Relaxed structures from a DFT study of Ce on Al's site in YAl3N4 (Cm)

They can include metastable forms and reference structures, such as a clean host or a free molecule. Learned potentials proposed many of the starting structures, and made any amorphous part.

A periodic cell (Al26CeN36Y9, charge -2, atomic moments summing to 0.9 μB), relaxed in r2SCAN with forces of up to 0.26 eV/Å left:
72
Lattice="0 -9.8123 0 9.1326 0 5.0285 -8.6343 -4.9061 5.0669" pbc="T T T"
Y 0.122 -9.806 0.068
N 2.369 -9.805 1.328
N 0.023 -8.097 1.336
N 0.023 -1.701 1.336
N 0.143 -4.9 1.38
Al 1.708 -8.146 2.083
Al 1.838 -4.899 2.113
Al 1.707 -1.65 2.082
Al -1.393 -8.149 2.481
Al -1.348 -4.901 2.471
Al -1.393 -1.651 2.482
N -1.223 -9.805 3.428
N 4.748 -4.903 3.398
N -1.243 -6.524 3.469
N -1.243 -3.277 3.466
N 4.782 -7.886 3.615
N 4.779 -1.919 3.619
N -4.704 -12.989 3.87
N 1.226 -8.151 3.948
N -4.703 -6.627 3.869
N 1.224 -1.643 3.945
N -4.607 -9.806 3.997
N 7.243 -9.808 4
N 1.277 -4.898 3.98
Al 6.348 -4.901 4.434
Al -5.515 -11.414 4.464
Al 0.377 -9.804 4.452
Al -5.515 -8.198 4.464
Al 6.384 -8.126 4.536
Al 0.367 -6.522 4.521
Al -5.425 -4.898 4.519
Al 0.366 -3.276 4.52
Al 6.383 -1.674 4.538
Y -8.601 -11.404 5.049
Y 3.174 -11.424 5.021
Y 3.18 -8.19 5.022
Y -2.799 -6.457 5.026
Y 3.252 -4.898 5.005
Y -2.797 -3.343 5.026
Y -2.674 -9.805 5.068
Y -8.603 -8.208 5.05
N 3.374 -6.534 6.334
N -2.097 -4.898 6.314
N 3.375 -3.264 6.337
N -2.557 -11.481 6.383
N 3.36 -9.807 6.415
N -2.557 -8.131 6.385
N -5.838 -11.45 6.538
N 0.093 -9.806 6.488
N -5.837 -8.162 6.538
N 6.029 -8.174 6.529
N 0.242 -6.59 6.55
N 6.029 -4.9 6.486
N 0.242 -3.21 6.548
N 6.029 -1.625 6.531
Al -0.843 -11.471 7.126
Al 5.056 -9.806 7.142
Al -0.842 -8.14 7.128
Al 5.048 -6.563 7.099
Al 5.05 -3.238 7.099
Al -0.583 -4.901 7.2
Ce -4.03 -4.902 7.43
Al -4.02 -11.391 7.514
Al 1.864 -9.806 7.479
Al -4.019 -8.225 7.516
Al 1.967 -6.557 7.512
Al 1.967 -3.244 7.512
N 2.011 -4.901 8.443
N 2.016 -11.411 8.481
N 2.015 -8.203 8.482
N -1.361 -11.409 9.005
N -1.363 -8.202 9.005

A periodic cell (Al26CeN36Y9, charge -2, atomic moments summing to 2 μB), relaxed in r2SCAN with forces of up to 0.20 eV/Å left:
72
Lattice="0 -9.8123 0 9.1326 0 5.0285 -8.6343 -4.9061 5.0669" pbc="T T T"
N 0.007 -1.731 1.329
N 0.065 -8.144 1.368
N 0.147 -4.918 1.39
Al 1.708 -1.682 2.048
Al 1.774 -8.228 2.125
Al 1.849 -4.919 2.115
Al -1.361 -8.164 2.504
Al -1.35 -4.908 2.47
Al -1.399 -1.658 2.477
N -1.239 -9.832 3.445
N 4.764 -4.885 3.397
N -1.249 -6.523 3.473
N -1.235 -3.283 3.463
N 4.769 -1.88 3.609
N 4.849 -7.84 3.66
N -4.694 -13.045 3.901
N -4.689 -6.583 3.897
N 1.228 -1.642 3.924
N -4.613 -9.804 3.986
N 7.237 -9.798 3.993
N 1.149 -8.156 3.984
N 1.29 -4.905 3.987
Al -5.533 -4.917 4.449
Al 6.361 -4.899 4.44
Al -5.504 -11.43 4.465
Al 0.362 -9.813 4.47
Al -5.517 -8.184 4.471
Al 0.356 -6.522 4.525
Al 0.38 -3.277 4.504
Al 6.374 -1.661 4.534
Al 6.417 -8.109 4.569
Y 3.164 -11.421 5.028
Y 3.153 -8.182 4.965
Y -2.771 -6.454 5.037
Y 3.27 -4.905 5.012
Y -2.759 -3.292 5.029
Y -8.547 -11.443 5.084
Y -2.691 -9.788 5.072
Y -8.511 -4.924 5.134
N 3.37 -6.547 6.342
N -6.278 -4.983 6.265
N -2.14 -4.865 6.29
N 3.374 -3.266 6.345
N -2.535 -11.454 6.39
N 3.361 -9.78 6.398
N -2.555 -8.113 6.382
N 0.22 -13.012 6.53
N -5.816 -11.456 6.527
N 0.1 -9.802 6.506
N -5.83 -8.182 6.535
N 0.203 -6.573 6.547
N 6.027 -4.901 6.485
N 6.016 -1.628 6.538
N 6.057 -8.171 6.558
Al -0.825 -11.448 7.147
Al 5.056 -9.793 7.132
Al -0.843 -8.138 7.131
Al 5.05 -6.567 7.1
Al 5.047 -3.249 7.104
Al -0.621 -4.885 7.196
Ce -4.084 -14.644 7.462
Al -4.002 -11.382 7.525
Al 1.879 -9.795 7.482
Al -4.016 -8.205 7.522
Al 1.932 -6.559 7.48
Al 1.936 -3.238 7.483
N 1.964 -4.895 8.391
N 2.032 -11.416 8.47
N 2.017 -8.185 8.484
N -1.309 -11.391 9.03
N -1.375 -8.186 9.003
Y 0.518 -8.237 10.072

A periodic cell (Al26CeN36Y9, atomic moments summing to 0.8 μB), relaxed in r2SCAN with forces of up to 0.14 eV/Å left:
72
Lattice="0 -9.8123 0 9.1326 0 5.0285 -8.6343 -4.9061 5.0669" pbc="T T T"
N 0.052 -8.158 1.298
N 0.053 -1.669 1.299
N 0.177 -4.914 1.357
Al 1.744 -8.174 2.031
Al 1.745 -1.647 2.031
Al 1.87 -4.912 2.091
Al -1.317 -4.914 2.433
Al -1.356 -8.181 2.457
Al -1.355 -1.646 2.458
N -1.224 -9.819 3.443
N -1.173 -6.546 3.41
N 4.761 -4.913 3.386
N -1.174 -3.283 3.409
N 4.741 -7.903 3.65
N 4.741 -1.924 3.653
N 1.267 -8.187 3.904
N 1.266 -1.633 3.904
N -4.603 -9.817 3.994
N -4.654 -6.524 3.965
N 1.331 -4.91 3.961
N -4.655 -3.3 3.965
Al 0.395 -9.817 4.441
Al -5.606 -4.911 4.432
Al 6.36 -4.911 4.427
Al -5.504 -11.457 4.477
Al -5.503 -8.179 4.478
Al 0.422 -6.54 4.452
Al 0.42 -3.283 4.452
Al 6.356 -8.097 4.557
Al 6.356 -1.726 4.558
Y -8.58 -11.426 5.044
Y -8.579 -8.213 5.044
Y -2.681 -6.572 4.961
Y 3.291 -4.918 5.013
Y -2.682 -3.249 4.961
Y 3.152 -11.478 5.089
Y -2.679 -9.814 5.089
Y 3.153 -8.161 5.087
N -2.295 -4.91 6.184
N -6.136 -4.911 6.333
N -2.549 -11.492 6.399
N 3.388 -9.82 6.399
N -2.548 -8.14 6.402
N 3.367 -6.52 6.402
N 3.366 -3.31 6.401
N -5.818 -11.469 6.517
N 0.12 -9.817 6.49
N -5.819 -8.167 6.518
N 0.168 -6.578 6.493
N 6.04 -4.912 6.483
N 0.168 -3.243 6.493
N 6.036 -8.173 6.551
N 6.035 -1.653 6.553
Al -0.832 -11.461 7.132
Al 5.077 -9.819 7.147
Al -0.831 -8.172 7.134
Al 5.061 -6.537 7.123
Al -0.716 -4.911 7.096
Al 5.06 -3.288 7.123
Al -4.033 -11.407 7.514
Al 1.897 -9.819 7.49
Al -4.032 -8.232 7.515
Al 1.885 -6.553 7.482
Ce -4.006 -4.913 7.538
Al 1.886 -3.274 7.483
N 1.926 -4.914 8.424
N 2.036 -11.451 8.461
N 2.037 -8.188 8.461
N -1.356 -11.428 9.007
N -1.355 -8.205 9.007
N -1.523 -4.91 8.968
Y 0.481 -4.913 10.081

A periodic cell (Al26CeN36Y9, charge +1), relaxed in r2SCAN with forces of up to 0.23 eV/Å left:
72
Lattice="0 -9.8123 0 9.1326 0 5.0285 -8.6343 -4.9061 5.0669" pbc="T T T"
Y 0.04 -9.811 0.138
N 0.154 -4.911 1.346
N 0.139 -8.126 1.373
N 0.139 -1.693 1.372
Al 1.86 -8.157 2.071
Al 1.862 -4.908 2.078
Al 1.861 -1.658 2.071
Al -1.351 -8.163 2.468
Al -1.316 -4.91 2.467
Al -1.351 -1.653 2.468
N -1.213 -9.815 3.422
N 4.709 -8.184 3.44
N 4.732 -4.908 3.413
N 4.704 -1.63 3.439
N -1.223 -6.541 3.469
N -1.223 -3.277 3.467
N 1.312 -8.205 3.902
N -4.716 -6.529 3.941
N -4.715 -3.283 3.939
N 1.311 -1.609 3.901
N -4.603 -9.813 3.991
N 1.268 -4.907 3.952
N 7.131 -9.815 4.229
Al 0.414 -9.814 4.425
Al 0.429 -6.599 4.41
Al 0.429 -3.216 4.406
Al -5.522 -11.424 4.502
Al -5.521 -8.202 4.502
Al -5.578 -4.906 4.457
Al 6.327 -4.907 4.456
Al 6.279 -8.146 4.558
Al 6.276 -1.668 4.557
Y -2.794 -13.065 4.997
Y 3.191 -11.444 5.043
Y 3.193 -8.184 5.043
Y -2.793 -6.561 5
Y 3.211 -4.909 5.011
Y -2.677 -9.812 5.067
N 0.291 -12.84 6.403
N -2.539 -11.483 6.388
N 3.366 -9.814 6.395
N -2.541 -8.144 6.39
N 0.288 -6.787 6.405
N 3.404 -6.533 6.353
N -2.681 -4.906 6.358
N 3.403 -3.284 6.354
N -5.797 -11.447 6.525
N 0.114 -9.812 6.492
N -5.798 -8.181 6.525
N -5.88 -4.908 6.477
N 6.054 -4.907 6.508
N 6.015 -8.151 6.554
N 6.016 -1.661 6.554
Al -0.83 -11.388 7.112
Al 5.062 -9.812 7.149
Al -0.832 -8.236 7.114
Al 5.072 -6.526 7.118
Al 5.072 -3.287 7.117
Ce -0.673 -4.903 7.214
Al 1.982 -13.004 7.494
Al -4.022 -11.455 7.512
Al 1.882 -9.812 7.491
Al -4.025 -8.173 7.513
Al 1.981 -6.622 7.492
Al -4.124 -4.906 7.522
N 1.87 -4.907 8.408
N 2.021 -11.417 8.501
N 2.021 -8.209 8.503
N -1.43 -11.463 8.995
N -1.432 -8.162 8.997
Y 0.497 -11.443 10.082
Y 0.495 -8.194 10.083

A periodic cell (Al26CeN36Y9, charge -1, atomic moments summing to 1.4 μB), relaxed in r2SCAN with forces of up to 0.12 eV/Å left:
72
Lattice="0 -9.8123 0 9.1326 0 5.0285 -8.6343 -4.9061 5.0669" pbc="T T T"
N 0.135 -8.153 1.328
N 0.16 -4.906 1.304
N 0.132 -1.661 1.328
Al 1.844 -8.178 2.044
Al 1.843 -1.636 2.045
Al 1.86 -4.906 2.06
Al -1.34 -8.171 2.441
Al -1.305 -4.907 2.432
Al -1.342 -1.643 2.441
N -1.223 -9.814 3.428
N -1.199 -6.538 3.418
N 4.703 -4.909 3.419
N -1.198 -3.276 3.419
N 4.661 -8.171 3.472
N 4.66 -1.647 3.471
N 1.291 -8.21 3.866
N 1.3 -4.905 3.923
N 1.291 -1.602 3.867
N -4.587 -9.813 3.998
N -4.653 -6.543 3.974
N -4.651 -3.271 3.973
N 7.02 -9.813 4.321
Al 0.405 -9.812 4.41
Al 0.428 -6.584 4.408
Al 0.428 -3.229 4.409
Al -5.496 -11.432 4.511
Al -5.497 -8.194 4.512
Al -5.525 -4.907 4.477
Al 6.31 -4.908 4.454
Al 6.25 -8.154 4.581
Al 6.249 -1.661 4.581
Y -2.721 -6.551 5.008
Y 3.214 -4.908 5.045
Y -2.72 -3.267 5.01
Y 3.14 -11.455 5.061
Y -2.669 -9.814 5.082
Y 3.14 -8.173 5.061
Y -8.611 -4.907 5.073
N -2.781 -4.91 6.335
N 0.325 -12.796 6.359
N -2.545 -11.481 6.409
N 3.379 -9.814 6.393
N -2.545 -8.148 6.409
N 0.326 -6.831 6.356
N 3.406 -6.539 6.383
N 3.409 -3.276 6.382
N -5.798 -11.451 6.517
N 0.119 -9.813 6.509
N -5.798 -8.175 6.518
N -5.878 -4.907 6.491
N 6.044 -4.908 6.51
N 6.007 -8.139 6.584
N 6.006 -1.674 6.584
Al -0.815 -11.41 7.11
Al -0.814 -8.215 7.109
Al 5.073 -6.53 7.146
Al 5.075 -3.285 7.146
Al 5.075 -9.812 7.152
Ce -0.7 -4.907 7.272
Al 1.942 -13.017 7.507
Al -4.038 -11.464 7.526
Al 1.903 -9.815 7.505
Al -4.038 -8.165 7.526
Al 1.937 -6.611 7.509
Al -4.145 -4.909 7.534
N 2.026 -4.907 8.415
N 2.059 -11.411 8.507
N 2.059 -8.22 8.507
N -1.464 -11.452 9.004
N -1.468 -8.174 9.004
Y 0.49 -11.458 10.041
Y 0.487 -8.165 10.038

A periodic cell (Al26CeN36Y9, charge -3, atomic moments summing to 1.4 μB), relaxed in r2SCAN with forces of up to 0.11 eV/Å left:
72
Lattice="0 -9.8123 0 9.1326 0 5.0285 -8.6343 -4.9061 5.0669" pbc="T T T"
N 0.129 -8.173 1.287
N 0.172 -4.906 1.259
N 0.124 -1.64 1.289
Al 1.819 -8.185 2.028
Al 1.868 -4.907 2.025
Al 1.817 -1.628 2.029
Al -1.345 -8.185 2.398
Al -1.3 -4.908 2.392
Al -1.35 -1.63 2.397
Al 4.429 -9.815 2.543
N -1.21 -6.562 3.324
N -1.211 -3.254 3.326
N -1.236 -9.814 3.412
N 4.676 -4.909 3.424
N 4.594 -8.141 3.523
N 4.591 -1.677 3.522
N 1.255 -8.201 3.84
N 1.255 -1.611 3.842
N 1.337 -4.906 3.873
N -4.562 -9.813 3.999
N -4.571 -6.542 4.014
N 7.136 -6.532 3.954
N -4.572 -3.275 4.012
N 7.135 -3.279 3.955
N 6.955 -9.814 4.294
Al 0.394 -9.812 4.372
Al 0.386 -6.533 4.374
Al 0.385 -3.28 4.375
Al -5.449 -11.447 4.523
Al -5.451 -8.18 4.524
Al -5.469 -4.909 4.525
Al 6.283 -4.907 4.467
Al 6.219 -8.161 4.57
Al 6.217 -1.653 4.57
Y 3.066 -11.481 5.098
Y -2.657 -9.814 5.089
Y 3.065 -8.146 5.098
Y -2.608 -6.48 5.059
Y 3.204 -4.908 5.084
Y -2.609 -3.335 5.059
N 0.367 -12.752 6.318
N 0.371 -6.872 6.316
N -2.545 -11.483 6.419
N 3.377 -9.813 6.381
N -2.545 -8.145 6.419
N 3.42 -6.535 6.427
N 3.419 -3.28 6.426
N -5.791 -11.459 6.508
N 0.122 -9.812 6.543
N -5.792 -8.169 6.508
N -5.895 -4.907 6.525
N -2.864 -4.908 6.453
N 6.036 -4.908 6.506
N 5.996 -8.151 6.58
N 5.994 -1.663 6.579
Al -0.811 -11.426 7.128
Al 5.075 -9.812 7.141
Al -0.809 -8.196 7.128
Al 5.095 -6.536 7.175
Ce -0.621 -4.904 7.198
Al 5.094 -3.28 7.174
Al 1.924 -13.032 7.549
Al -4.048 -11.469 7.532
Al 1.93 -9.816 7.53
Al -4.048 -8.161 7.532
Al 1.923 -6.599 7.548
N 2.114 -11.402 8.519
N 2.113 -8.23 8.518
N 2.111 -4.91 8.457
Y 0.489 -11.486 9.999
Y 0.487 -8.136 9.998
Y 0.483 -4.906 9.999

A periodic cell (Al26CeN36Y9, charge -3, atomic moments summing to 2.5 μB), relaxed in r2SCAN with forces of up to 0.20 eV/Å left:
72
Lattice="0 -9.8123 0 9.1326 0 5.0285 -8.6343 -4.9061 5.0669" pbc="T T T"
N 0.125 -8.17 1.302
N 0.172 -4.903 1.26
N 0.13 -1.639 1.304
Al 1.821 -8.187 2.023
Al 1.86 -4.906 2.028
Al 1.825 -1.624 2.025
Al -1.346 -8.187 2.405
Al -1.29 -4.905 2.404
Al -1.343 -1.626 2.405
Al 4.44 -9.816 2.53
N -1.2 -6.562 3.342
N -1.202 -3.248 3.343
N -1.229 -9.812 3.418
N 4.673 -4.91 3.435
N 4.607 -8.15 3.514
N 4.603 -1.67 3.516
N 1.278 -8.209 3.84
N 1.28 -1.6 3.841
N 1.319 -4.905 3.88
N -4.562 -9.811 3.997
N -4.584 -6.54 4.009
N 7.13 -6.532 3.952
N -4.58 -3.273 4.014
N 7.131 -3.281 3.951
N 6.966 -9.813 4.329
Al 0.403 -9.811 4.384
Al 0.4 -6.558 4.372
Al 0.401 -3.251 4.371
Al -5.456 -11.442 4.519
Al -5.457 -8.183 4.519
Al -5.48 -4.907 4.506
Al 6.288 -4.907 4.471
Al 6.228 -8.16 4.572
Al 6.227 -1.655 4.574
Y 3.083 -11.481 5.101
Y -2.655 -9.819 5.084
Y 3.083 -8.148 5.095
Y -2.626 -6.506 5.052
Y 3.189 -4.904 5.084
Y -2.622 -3.324 5.055
N 0.366 -12.744 6.291
N 0.365 -6.886 6.296
N -2.551 -11.486 6.42
N 3.378 -9.812 6.384
N -2.55 -8.155 6.421
N 3.413 -6.531 6.423
N -2.857 -4.918 6.434
N 3.414 -3.283 6.431
N -5.793 -11.456 6.511
N 0.122 -9.815 6.532
N -5.79 -8.169 6.51
N -5.885 -4.906 6.509
N 6.036 -4.907 6.514
N 5.993 -8.143 6.585
N 5.995 -1.668 6.585
Al -0.813 -11.43 7.12
Al 5.075 -9.811 7.142
Al -0.814 -8.202 7.119
Al 5.088 -6.529 7.174
Ce -0.654 -4.906 7.226
Al 5.09 -3.283 7.177
Al 1.907 -13.019 7.548
Al -4.049 -11.469 7.536
Al 1.921 -9.814 7.521
Al -4.048 -8.163 7.537
Al 1.91 -6.61 7.544
N 2.102 -4.911 8.434
N 2.108 -11.39 8.516
N 2.106 -8.236 8.515
Y 0.481 -11.485 10.003
Y 0.483 -8.135 10.001
Y 0.501 -4.906 9.997

A periodic cell (Al26CeN36Y9, charge -2, atomic moments summing to 0.8 μB), relaxed in r2SCAN with forces of up to 0.21 eV/Å left:
72
Lattice="0 -9.8123 0 9.1326 0 5.0285 -8.6343 -4.9061 5.0669" pbc="T T T"
N 0.128 -8.175 1.295
N 0.176 -4.906 1.278
N 0.124 -1.642 1.297
Al 1.821 -8.183 2.037
Al 1.874 -4.907 2.042
Al 1.821 -1.632 2.038
Al -1.348 -8.186 2.411
Al -1.302 -4.909 2.4
Al -1.35 -1.631 2.41
Al 4.431 -9.816 2.527
N -1.208 -6.56 3.337
N -1.208 -3.257 3.34
N -1.238 -9.814 3.417
N 4.705 -4.91 3.4
N 4.609 -8.149 3.511
N 4.607 -1.669 3.51
N 1.256 -8.198 3.855
N 7.157 -6.544 3.942
N 1.335 -4.907 3.894
N 7.154 -3.27 3.942
N 1.255 -1.615 3.855
N -4.574 -9.815 3.995
N -4.601 -6.537 3.995
N -4.601 -3.28 3.993
N 6.982 -9.815 4.289
Al 0.39 -9.813 4.39
Al 0.387 -6.536 4.396
Al 0.386 -3.281 4.396
Al -5.463 -11.446 4.519
Al -5.464 -8.184 4.52
Al -5.495 -4.909 4.503
Al 6.305 -4.908 4.45
Al 6.224 -8.159 4.573
Al 6.223 -1.658 4.574
Y -2.641 -6.495 5.033
Y 3.233 -4.91 5.047
Y -2.642 -3.323 5.035
Y 3.08 -11.474 5.087
Y -2.666 -9.811 5.085
Y 3.081 -8.159 5.088
N 0.36 -12.776 6.363
N -2.537 -11.495 6.406
N 3.372 -9.817 6.389
N -2.537 -8.131 6.407
N 0.359 -6.851 6.359
N 3.418 -6.531 6.403
N -2.859 -4.909 6.433
N 3.42 -3.289 6.402
N -5.794 -11.46 6.509
N 0.122 -9.815 6.524
N -5.795 -8.17 6.509
N -5.897 -4.908 6.512
N 6.04 -4.91 6.492
N 5.997 -8.151 6.571
N 5.998 -1.665 6.572
Al -0.81 -11.419 7.117
Al 5.072 -9.814 7.141
Al -0.809 -8.207 7.116
Al 5.091 -6.534 7.159
Ce -0.693 -4.904 7.202
Al 5.093 -3.285 7.158
Al 1.95 -13.023 7.529
Al -4.041 -11.476 7.521
Al 1.918 -9.816 7.524
Al -4.041 -8.154 7.52
Al 1.945 -6.608 7.529
N 2.065 -4.909 8.433
N 2.09 -11.41 8.52
N 2.09 -8.223 8.518
Y 0.491 -11.468 10.025
Y 0.488 -8.156 10.023
Y 0.488 -4.91 10.037

A periodic cell (Al26CeN36Y9, charge -2, atomic moments summing to 2 μB), relaxed in r2SCAN with forces of up to 0.14 eV/Å left:
72
Lattice="0 -9.8123 0 9.1326 0 5.0285 -8.6343 -4.9061 5.0669" pbc="T T T"
N 0.132 -8.158 1.306
N 0.162 -4.906 1.283
N 0.129 -1.655 1.308
Al 1.835 -8.186 2.028
Al 1.856 -4.907 2.047
Al 1.835 -1.628 2.03
Al -1.338 -8.174 2.425
Al -1.303 -4.906 2.413
Al -1.341 -1.639 2.423
Al 4.479 -9.815 2.495
N -1.221 -9.814 3.42
N -1.2 -6.543 3.39
N 4.676 -4.909 3.437
N -1.199 -3.27 3.391
N 4.63 -8.157 3.489
N 4.63 -1.659 3.486
N 1.285 -8.213 3.847
N 1.287 -1.6 3.849
N 7.147 -6.535 3.946
N 1.304 -4.906 3.905
N 7.144 -3.279 3.945
N -4.577 -9.814 3.995
N -4.615 -6.546 4
N -4.611 -3.269 3.998
N 6.976 -9.813 4.315
Al 0.404 -9.813 4.4
Al 0.422 -6.581 4.387
Al 0.421 -3.233 4.389
Al -5.477 -11.437 4.516
Al -5.479 -8.191 4.517
Al -5.501 -4.907 4.497
Al 6.292 -4.908 4.466
Al 6.237 -8.156 4.57
Al 6.238 -1.659 4.568
Y -2.678 -6.538 5.038
Y -2.674 -3.281 5.041
Y 3.115 -11.466 5.076
Y -2.664 -9.812 5.076
Y 3.111 -8.159 5.077
Y 3.193 -4.909 5.078
N 0.346 -12.763 6.327
N 0.35 -6.863 6.322
N -2.559 -11.469 6.418
N 3.38 -9.813 6.386
N -2.558 -8.16 6.418
N 3.415 -6.541 6.409
N -2.807 -4.91 6.372
N 3.417 -3.274 6.405
N -5.8 -11.452 6.514
N 0.118 -9.813 6.522
N -5.8 -8.176 6.514
N -5.873 -4.907 6.503
N 6.039 -4.908 6.517
N 6.006 -8.141 6.587
N 6.005 -1.672 6.585
Al -0.822 -11.418 7.118
Al 5.079 -9.812 7.144
Al -0.82 -8.205 7.117
Al 5.085 -6.533 7.166
Al 5.086 -3.282 7.164
Ce -0.635 -4.905 7.252
Al 1.93 -13.02 7.523
Al -4.053 -11.46 7.534
Al 1.912 -9.815 7.511
Al -4.053 -8.17 7.534
Al 1.925 -6.608 7.526
N 2.076 -4.906 8.428
N 2.084 -11.405 8.51
N 2.084 -8.228 8.51
Y 0.486 -11.465 10.017
Y 0.482 -8.157 10.013
Y 0.495 -4.907 10.047

A periodic cell (Al26CeN36Y9, atomic moments summing to 0.9 μB), relaxed in r2SCAN with forces of up to 0.15 eV/Å left:
72
Lattice="0 -9.8123 0 9.1326 0 5.0285 -8.6343 -4.9061 5.0669" pbc="T T T"
Y 0.038 -9.815 0.102
N 0.16 -4.91 1.334
N 0.132 -8.131 1.355
N 0.132 -1.688 1.355
Al 1.849 -8.164 2.06
Al 1.866 -4.908 2.076
Al 1.85 -1.652 2.06
Al -1.348 -8.165 2.462
Al -1.306 -4.909 2.463
Al -1.348 -1.652 2.461
N -1.218 -9.815 3.428
N 4.729 -4.909 3.411
N 4.697 -8.188 3.453
N -1.204 -6.54 3.452
N -1.204 -3.278 3.451
N 4.694 -1.629 3.452
N 1.307 -8.211 3.882
N -4.713 -6.538 3.941
N 1.284 -4.907 3.939
N -4.712 -3.278 3.939
N 1.307 -1.603 3.882
N -4.598 -9.813 4.002
N 7.115 -9.814 4.297
Al 0.412 -9.814 4.418
Al 0.434 -6.599 4.424
Al 6.33 -4.907 4.448
Al 0.434 -3.217 4.422
Al -5.522 -11.428 4.503
Al -5.522 -8.2 4.504
Al -5.569 -4.908 4.461
Al 6.275 -8.162 4.572
Al 6.273 -1.652 4.572
Y 3.172 -11.447 5.048
Y 3.173 -8.185 5.047
Y -2.785 -6.566 4.978
Y 3.217 -4.909 5.015
Y -2.784 -3.253 4.978
Y -2.668 -9.814 5.085
N -2.803 -4.909 6.278
N 0.333 -12.796 6.383
N -2.537 -11.49 6.399
N 3.371 -9.815 6.401
N -2.538 -8.141 6.401
N 0.331 -6.833 6.385
N 3.408 -6.534 6.355
N 3.41 -3.285 6.355
N -5.796 -11.45 6.522
N 0.117 -9.814 6.496
N -5.796 -8.179 6.523
N -5.906 -4.908 6.479
N 6.058 -4.908 6.507
N 6.009 -8.144 6.576
N 6.009 -1.669 6.576
Al -0.814 -11.401 7.103
Al -0.815 -8.228 7.104
Al 5.07 -6.524 7.123
Al 5.072 -3.291 7.121
Al 5.067 -9.813 7.159
Ce -0.724 -4.907 7.178
Al -4.021 -11.466 7.52
Al 1.883 -9.814 7.495
Al -4.022 -8.164 7.521
Al 1.965 -6.62 7.48
Al -4.151 -4.908 7.503
Al 1.967 -3.198 7.481
N 1.904 -4.909 8.412
N 2.027 -11.42 8.503
N 2.027 -8.211 8.504
N -1.438 -11.463 8.999
N -1.44 -8.16 8.999
Y 0.496 -11.444 10.072
Y 0.494 -8.188 10.073
